{"formula": "α-cristobalite SiO2(101) with 4.9 NH2 per nm²", "case": "etch step (*O)3Si(OH) + H2O(g) + H2O(g) → (*O)2Si(OH)2 + *OH + H2O(g) (H2O breaking the Si-O back bond, with a second H2O as the proton's relay), cell area 1.63 nm²", "xc": "transition-state theory on RPBE//r²SCAN+rVV10", "remark": "r2SCAN+rVV10 missed its lab check on barriers; a lower path may exist; the surface is metastable, as it has a lower form", "log10 of the elementary-step rate constant in s⁻¹ from the adsorbed state at T = 25 °C": -22.4, "log10 of the elementary-step rate constant in s⁻¹ from the adsorbed state at T = 250 °C": -7.9, "log10 of the elementary-step rate constant in s⁻¹ from the adsorbed state at T = 600 °C": -0.2}
{"formula": "hexagonal gallium(III) nitride", "case": "boron-on-gallium substitution complexed with an arsenic-on-nitrogen substitution, charge +1, spin 1/2, about Cs symmetry, nucleus: Ga with 3 N at 1.92 to 1.93 Å and 1 As at 2.31 Å, 2.31 Å from the atom with the most spin, mean of 2 alike", "xc": "HSE06", "remark": "the isotropic part lacks core polarization", "smallest-magnitude principal value of the ⁶⁹Ga hyperfine tensor [MHz]": -25.4, "middle principal value of A(⁶⁹Ga) by magnitude [MHz]": -38.9, "largest-magnitude principal value of the ⁶⁹Ga hyperfine tensor [MHz]": -40.2}